Computed values

NaLi5Sn2 in R3m was studied in DFT (r2SCAN), where its density equals 3.07 g/cm³, its energy above competing phases equals 73 meV/atom, its cohesive energy equals 2.26 eV/atom and its states at Fermi level equals 0.30 per eV per atom. Within r²SCAN+rVV10, SrAu2 in Imma is found to have a density of 11.06 g/cm³, an energy above competing phases of -59 meV/atom, a cohesive energy of 3.95 eV/atom and a states at Fermi level of 0.28 per eV per atom. Within r²SCAN+D4, SiNCl in Pmmn is found to have a density of 2.68 g/cm³ and an energy above competing phases of 275 meV/atom. Be3AsP in I212121 was studied in r²SCAN+rVV10, where its density equals 3.19 g/cm³, its energy above competing phases equals 4 meV/atom and its cohesive energy equals 3.90 eV/atom. Within DFT (r2SCAN), LuCuS2 in P3m1 is found to have a density of 6.48 g/cm³, an energy above competing phases of -19 meV/atom and a cohesive energy of 5.09 eV/atom. Within DFT (r2SCAN), Cs2BrClF2 in Cmcm is found to have a density of 3.88 g/cm³, an energy above competing phases of 11 meV/atom and a cohesive energy of 2.96 eV/atom. perovskite FeTiO3 in Pnma was studied in r²SCAN+U, where its density equals 4.96 g/cm³ and its energy above competing phases equals 63 meV/atom. In experiments on FeTiO3 (ilmenite, R-3), the density is 4.788 g/cm³. ScSCl in Pmmn was studied in r²SCAN+rVV10, where its density equals 2.71 g/cm³ and its cohesive energy equals 5.20 eV/atom.